Computed values

crystal & space group & case & theory & remark & result \\
\hline
Ge$_3$W$_2$O$_{12}$ & No. 167 & - & r2SCAN & - & formation energy per atom -1.96 eV/atom \\
Ag$_2$SiS$_3$ & No. 36 & - & Meep, on r2SCAN with the gap of HSE06 & - & extinction ratio of the wire grid at 193 nm 34.9 dB; WGP transmission T (λ = 193 nm) 25 % \\
Ca$_2$PdH$_4$ & No. 62 & (210) surface plane & r2SCAN & - & γ$_{surf}$ 0.67 J m⁻² \\
B$_2$PN & No. 122 & (110) surface plane & r2SCAN & - & γ$_{surf}$ 1.46 J m⁻² \\
Mg5Sn3(CN2)2N6 & R-3m & - & r2SCAN & - & lowest optical phonon frequency ω$_{opt}$(Γ) 23 cm⁻¹; ω$_{max}$(Γ) with LO–TO splitting 2304 cm⁻¹ \\
CsNaFe2Si2O8 & P21 & - & r2SCAN+U+rVV10 & - & mass per unit volume 3.69 g/cm^3; energy relative to competing phases 41 meV per atom \\
Lu$_2$PtC & No. 63 & - & HSE06 & - & calculated E$_g$ 0.00 eV \\
V$_4$PtB$_4$ & No. 71 & - & r2SCAN & the magnetic order is undecided & maximum on-site magnetic moment 0.25 Bohr magnetons; spontaneous magnetization 0.00 T; spin polarization ratio at the Fermi energy (absolute value) 0.00 %; E(lowest non-FM order) − E(FM) -1.2 meV per magnetic atom \\